Calculated properties

cubic Al12V (Im-3, No. 204), substitutional germanium on the aluminum site (Ge_Al), substitution level 1/24 by PET-OMat-S (machine-learned potential) => substitution energy E_sub 0.15 eV
tetragonal NiMn3Ca2As4 (P-4m2, No. 115) by PBEsol (remark: doubtful) => density of states within about 0.4 eV of the Fermi energy 0.864 states/eV per atom
Ta (Im-3m), (001) surface, 14.8 Å film by r²SCAN => WF 3.76 eV; vs experimental value: work function = 4.15 eV (single crystal, (001) face)
orthorhombic In2Ag3Au8 (Cmmm, No. 65), neutral antisite gold on the silver sublattice (Au_Ag) (12-fold site), vs. pure elements, 26 atoms/cell by HSE06 (remark: doubtful: it includes the strain energy of another functional's geometry) => defect formation enthalpy ΔH_f 0.06 eV
monoclinic GaAgSr2 (P21/m, No. 11), substitutional barium on the strontium site (Ba_Sr) (next to 4 Ag and 3 Ga), substitution level 1/16 by SG4 (remark: doubtful: it includes the strain energy of another functional's geometry) => substitution energy E_sub 0.06 eV
trigonal Cr2MnO8 (P-3, No. 147), two-dimensional crystal, 2 ML by HISS => ionization potential 10.49 eV
orthorhombic HgCd2SSe2 (Cmc21, No. 36), (1 0 0) surface plane, d_slab = 12.8 Å by MS1 => ionization potential 5.71 eV
monoclinic Sn2OF2 (C2/m, No. 12), neutral missing tin atom (v_Sn) (3-fold site), 30 atoms per supercell by DD-PBE0 => calculated largest energy gap near the Fermi level 2.535 eV, calculated energy separation between the highest filled and lowest empty states 2.535 eV
trigonal Sn2ZrS3Se3 (P3m1, No. 156), substitutional chlorine on the sulfur site (Cl_S) (site 3 of 3), substitution level 1/12 by SevenNet-0+D3(BJ) (machine-learned potential) => substitution energy E_sub -0.62 eV
monoclinic NbZr5C6 (C2/m, No. 12) by PBEsol => B_0 251 GPa
Ca2MgO3 (P-3m1) by HSE06 => unit-cell parameter a 3.258 angstrom, unit-cell parameter c 7.996 angstrom, mass density 3.444 g/cc, average nearest-neighbor distance 2.284 angstrom, shortest interatomic distance 2.217 angstrom
tetragonal Al2Ru3Mo (P4/mmm, No. 123), substitutional nickel on the aluminum site (Ni_Al), substitution level 1/8 by r2SCAN+rVV10 => density of states within about 0.4 eV of the Fermi energy 0.682 states/eV per atom
Pt7Cu5 (C2/m), (010) surface, 8.1 Å film by MEAM (force field) => surface energy γ 2.11 J/m^2
trigonal Rh2MoTi3 (P-3m1, No. 164), substitutional ruthenium on the rhodium site (Ru_Rh) (next to 8 Ti), substitution level 1/12 by PET-OMat-S (machine-learned potential) => substitution energy E_sub 0.30 eV
hexagonal BiPd2 (P-62m, No. 189) by PBEsol => density of states within about 0.2 eV of the Fermi energy 0.555 states/eV per atom, G_Hill 22.29 GPa, VRH Young's modulus 63.19 GPa, second-order elastic constant C11 176.1 GPa, second-order elastic constant C12 133.0 GPa, second-order elastic constant C13 101.5 GPa
orthorhombic Sn4Cu3AgCa2 (C222, No. 21), substitutional yttrium on the calcium site (Y_Ca), substitution level 1/6 by HSE06 => substitution energy E_sub -0.47 eV